Q: What does ωB97M(2)//PBE0-D3(BJ) give for the gas-phase reaction ReO3(NEt2) → ReO3 + NEt2 (remark: not checked against measurements)?
A: The bond dissociation enthalpy at 298 K is 362.4 kJ/mol.

Q: What does RPBE//rev-vdW-DF2 give for dissociation of adsorbed COOH into CO2* and H* on Al-terminated RuAl(100) (remark: not checked against measurements)?
A: The reaction energy for separately adsorbed reactants and products is -0.47 eV.

Q: What does harmonic transition-state theory on optB88-vdW//rev-vdW-DF2 give for the surface reaction CHCHC(O)CHCCHC_ads → CCHC(O)CHCCHC_ads + H_ads on single-crystal Ru(0001) (remark: the same calculation in rev-vdW-DF2 missed its lab check on barriers)?
A: The log10 of the forward rate constant in s⁻¹ at 200 °C is 11.0, the log10 of the forward rate constant in s⁻¹ at 300 °C is 11.4, the log10 of the forward rate constant in s⁻¹ at 400 °C is 11.7 and the 300 °C reverse rate constant per site at unit coverages, log10(k/s⁻¹) is 7.9.

Task: estimate the HSE06 hybrid DFT result for substitutional Ga on the Si site adjacent to substitutional B on the Si site (GaSi–BSi) in α-quartz SiO2 in P3221, No. 154 (charge -1, spin 1/2, about C1 symmetry, nucleus: Si with 4 O at 1.60 to 1.62 Å, 3.56 Å from the atom with the most spin) (remark: the isotropic part lacks core polarization).
Answer: ²⁹Si A-tensor principal component of least magnitude 1.22 MHz, ²⁹Si A-tensor principal component of second-largest magnitude 2.62 MHz and ²⁹Si A-tensor eigenvalue of greatest magnitude 2.97 MHz

Q: What does ωB97M-V//ωB97X-D3(BJ) give for the gas-phase dissociation W(CO)4(PH3) → W(CO)3(PH3) + CO (remark: not checked against measurements)?
A: The bond dissociation energy at 0 K is 1.85 eV.

Task: estimate the GGA-PBEsol result for a 4-atom copper nucleus on clean θ-TaN(0001) (Ta-terminated) (energetically preferred flat adsorption geometry).
Answer: smallest Cu-Cu separation within the cluster 2.55 Å, d_min to surface Ta 2.47 Å, total Bader charge of the cluster -1.47 e, net Hirshfeld spin moment of the cluster 0.0 Bohr magnetons and adhesion energy from a single-point free-cluster reference at the supported geometry (positive if bound) 11.04 eV

Task: estimate the r2SCAN+rVV10 result for a gain peak (mostly the Si-H stretch of SiH bonded to three Si) in the infrared difference spectrum (after less before, reacting groups only, field normal to the surface, 20 cm-1 line width) of the step SiH3Cl(g) → SiH2Cl* + H* (at the two atoms of one dimer (bare Si and bare Si)) on clean 2×1-reconstructed Si(001) surface (computational cell 2.4 nm² in area) (remark: the product may have lower forms).
Answer: ω_harm 2158 cm-1

Q: What does HSE06 on r2SCAN+rVV10 geometries give for wurtzite AlN containing 8.33 at.% lanthanum relative to total cations (Al44La4N48 SQS (one configuration), (0001) film strained biaxially by +1%, homogeneous +P to -P or reverse switching through the layered hexagonal structure) (remark: not checked against measurements)?
A: The energy barrier to polarisation reversal, ΔEb is 378.1 meV per formula unit.

Q: What does GGA-PBEsol give for planar-constrained hexagonal h-AlN with 16.7% of the cations replaced by Lu (epitaxially strained to the (0001) plane of the wurtzite phase at +3% biaxial strain, single Al40Lu8N48 SQS) (remark: the same calculation in HSE06 missed its lab check)?
A: The calculated band gap Eg (counting any defect levels) is 2.15 eV.

Q: What does r2SCAN+rVV10 give for the etch step (*N)HfF3 + HF(g) → *NH + HfF4(g) (HF breaking the last Hf-N back bond; once the site has reacted with 2 HF; Hf in place of the reacting Si atom; the site also has a dative bond to *NH2) on β-Si3N4(0001) slab capped with 6.0 NH2/nm² and 6.0 NH/nm² (simulation box with 1.50 nm² in-plane area)?
A: The outward dipole difference per cell, μ_final − μ_initial, between the surfaces after and before the step, with any gaseous product desorbed is 0.69 e Å.

Task: estimate the RPBE//r2SCAN+rVV10 result for the reaction F* + SiF3* → SiF4 (ligand's removal by a reducing agent's fragment; following SiF4 → SiF3* + F*; the grafted Si is bonded to one Ir of the surface) on clean (111) surface of Ir (slab model with a 1.02 nm² lateral cell) (remark: not checked against measurements).
Answer: reaction energy ΔEr to the isolated products -1.18 eV, pre-desorption reaction energy (to adsorbed products) -0.94 eV and E_des (product) -0.23 eV

Q: What does LAK on r2SCAN geometries give for an O atom (bonded to 3 In; 2.71 Å from the defect) at an O vacancy holding two H (charge 0; as two H on metals; the missing O was bonded to 4 In; nearest metals In at 1.8 Å, In at 2.4 Å, In at 2.5 Å, In at 3.1 Å and In at 3.7 Å) in a-In2O3 (remark: such values missed their lab check; a learned potential made the glass)?
A: The NQCC C_Q for ¹⁷O is 4.56 MHz.

Q: What does optB88-vdW//rev-vdW-DF2 give for CH3NC(CH2)NCH2 on Si-terminated MnP-type RhSi(011), axes b < a < c (remark: the same calculation in rev-vdW-DF2 missed its lab check)?
A: The formation energy E_f with respect to gaseous CH4, NH3 and H2 is 4.26 eV.

Q: What does RPBE//rev-vdW-DF2 give for dissociation of adsorbed SiF3CH3 into SiF2CH3* and F* on Si-terminated NbSi2(10-12)?
A: The intrinsic activation energy of the surface step, from the adsorbed reactant is 1.09 eV and the transition-state energy relative to the gas-phase reactant is 1.18 eV.

Q: What does r2SCAN + T-matrix give for Zn in an interstitial position (Zn_i) in C in Fd-3m, No. 227 (in the q = +2 charge state) (remark: not checked against measurements)?
A: The resonance frequency for phonon scattering is 4.4 THz.

Q: What does transition-state theory on r2SCAN-D4//PBE0-D3(BJ) give for the gas-phase reaction PH2(tBu) + H2O → PH(tBu)(OH) + H2 (remark: not checked against measurements; the barrier from the reactants' complex may be much higher)?
A: The log10(k′/s⁻¹), with k′ the pseudo-first-order rate constant at 100 Pa co-reactant and 200 °C is -24.1, the log10(k′/s⁻¹), with k′ the pseudo-first-order rate constant at 100 Pa co-reactant and 300 °C is -19.5 and the log10(k′/s⁻¹), with k′ the pseudo-first-order rate constant at 100 Pa co-reactant and 400 °C is -16.2.

Task: estimate the PBEsol + Boltzmann transport with a constant mean free path result for Lu3SnC in Pm-3m, No. 221 (r2SCAN-relaxed structure) (remark: the same calculation in r2SCAN missed its lab check).
Answer: Hall carrier concentration nH at 295 K (from the magnitude of the mean RH) 0.920 ×10²² cm⁻³ and Hall mobility per nm of mean free path at 295 K 3.30 cm²/(V s)

Q: What does r2SCAN+rVV10 give for 2L GaSe in the parallel AbbA BccB structure (stacking order: bottom → top, anions: uppercase, applied field: D/ε0 out of plane, positive direction: up, geometry: fixed, step: top vacuum − bottom vacuum, bare field drop: excluded) (remark: not checked against measurements)?
A: The electrostatic potential step Δφ at 2 V/nm is 2643.5 mV.

Q: What does transition-state theory on r2SCAN+rVV10 give for one NH3 molecule in Si46N32C26H28 model of a-SiCN:H at 21 at% H (one simulation cell's bottleneck, Si9C4N5 ring, centered 1.39 Å from the closest atom of the pristine glass, closest contact H···H = 1.69 Å) (remark: not checked against measurements; the glass is a bond-switching model; may hold only below about 10^0 Pa; for the intact gas, which may also react with the glass; uncertain by an order of magnitude or more; a real film may be far more permeable)?
A: The log10 permeability coefficient (mol m⁻¹ s⁻¹ Pa⁻¹) for that cell at 25 °C, dilute gas is -49.5.

Q: What does r2SCAN+rVV10 give for the reaction RuO4 → RuO3* + O* (dissociative adsorption) on clean (111) surface of Cu (slab model with a 0.88 nm² lateral cell) (remark: a structure isn't fully relaxed)?
A: The zero-point vibrational contribution to the energy of reaction, with the separated reactants as the zero of energy and the product as the final state is -0.04 eV.

Task: estimate the r2SCAN meta-GGA result for a Ga atom (bonded to 4 O; 3.09 Å from the defect) at an O vacancy holding two H (charge +2; as one H on metal and a hydroxyl; the missing O was bonded to 1 In, 1 Ga and 1 Zn; nearest metals Ga at 1.8 Å, In at 2.1 Å, Zn at 2.6 Å, Ga at 3.1 Å and Zn at 3.8 Å) in underdense amorphous InGaZnO4 of density 4.75 g/cm³ (remark: such values missed their lab check; a learned potential made the glass).
Answer: ⁷¹Ga C_Q 12.2 MHz and quadrupole asymmetry parameter η 0.78

Task: estimate the r2SCAN+rVV10//rev-vdW-DF2 result for the reaction Al(Me-amd)(CH3)* → Al(CH3)* + Me-amd* on Ni(111) (Me-amd: N,N'-dimethylacetamidinate) (remark: this method puts whole depositions too far uphill).
Answer: reaction energy for separately adsorbed reactants and products 0.11 eV

Q: What does HSE06 (relaxed in HSE06) give for an O vacancy holding one H in amorphous Ga-Zn oxide (Ga:Zn = 1:1) (averaged across sites) (remark: a learned potential made the glass; not checked against measurements)?
A: The energy change per H on filling the vacancy from H2 gas (negative if energy is released), charge state 0 when empty and +1 when filled, EF = EC is 0.17 eV and the energy change per H on filling the vacancy from H2 gas (negative if energy is released), charge state +2 when empty and +1 when filled, EF = EC is -1.17 eV.

Task: estimate the optB86b-vdW result for a 4-layer stack of BN in Ab Ca Ac Ca stacking (atomic planes listed from the bottom, A/B/C for anions and a/b/c for cations) (remark: not checked against measurements).
Answer: out-of-plane distance between the interfacial atomic planes of layers 1 and 2 from the bottom 3.255 Å, out-of-plane distance between the interfacial atomic planes of layers 2 and 3 from the bottom 3.260 Å and out-of-plane distance between the interfacial atomic planes of layers 3 and 4 from the bottom 3.271 Å

Task: estimate the optB88-vdW//rev-vdW-DF2 result for the reaction SiH4* → SiH3* + H* on Rh(111) precovered with 4.0 Cl per nm² (1.01 nm² cell) (remark: the same calculation in rev-vdW-DF2 missed its lab check on clean surfaces' barriers; any barrier to entering the layer is left out; no saddle was found on the path; further bonds break past the saddle).
Answer: energy of the highest point on the proposed path relative to the gas-phase reactant -0.46 eV

Task: estimate the DFT-LDA result for wurtzite GaN with Zn on 6.25% of the cation sites and compensating vacancies on 2.08% of the N sites (zero external stress, random alloy modelled by one Ga45Zn3N47 SQS) (remark: not checked against measurements).
Answer: kt^2 1.9 %

Q: What does r2SCAN-D4//ωB97X-D3(BJ) give for I⁺ fragment ion production via e⁻ + CI3 → CI2 + I⁺ + 2e⁻ in the gas phase (remark: not checked against measurements)?
A: The thermodynamic threshold energy at 0 K is 12.34 eV.

Task: estimate the r2SCAN meta-GGA result for C on O's site next to Sn on Hf's site in monoclinic HfO2 in P21/c (charge -2, on the O site with 4 Hf at 2.14 to 2.25 Å, atom: Sn with 1 C at 2.05 Å and 5 O at 2.07 to 2.34 Å, part of the defect).
Answer: ground-state partial charge on tin from Bader analysis 2.25 e

Task: estimate the ωB97X-D3(BJ) result for the gas-phase reaction MoOF4 + Si(NH2)4 → Mo(OSi(NH2)3)(NH2)F4 (second reactant: a molecular model of an amino group; surface modeled: silicon nitride).
Answer: interatomic distance of the former Si–N bond in the product 3.38 Å, product Mayer bond order for the broken silicon–nitrogen bond 0.00, newly formed Mo–N bond distance in the product 1.91 Å, Mo-N Mayer BO (bond formed, product) 1.37, newly formed Si–O bond distance in the product 1.69 Å and Si-O Mayer BO (bond formed, product) 0.89

Q: What does scalar-relativistic ωB97M-V give for the H–Ir pair (neutral atoms, isolated) (lowest-energy state found, with respect to the isolated atoms) (remark: not checked against measurements)?
A: The E_int at R = 0.07 Å is 8346.4 eV, the E_int at R = 0.1 Å is 4750.0 eV, the E_int at R = 0.125 Å is 3247.7 eV, the E_int at R = 0.15 Å is 2320.9 eV, the E_int at R = 0.2 Å is 1287.3 eV and the E_int at R = 0.25 Å is 783.0 eV.

Q: What does rev-vdW-DF2 give for the elementary step ScI* → Sc* + I* on the (111) surface of Al3Sc with mixed Al/Sc termination (remark: this method puts whole depositions too far uphill)?
A: The reaction energy for separately adsorbed reactants and products is 0.83 eV.

Q: What does r2SCAN+rVV10 give for initially bare α-MoO3(010), after adsorbing 7.0 HF per nm² (1.29 nm² cell) (remark: a rebuilt layer, which a real surface needn't reach; from a provisional projection; the slab may be too thin)?
A: The avg. ICOHP (Mo–O back bonds, intact), before modification, surface Mo binding 1 added F is -5.58 eV and the ICOHP_avg,after of retained Mo–O back bonds for surface Mo coordinated by 1 added F is -6.74 eV.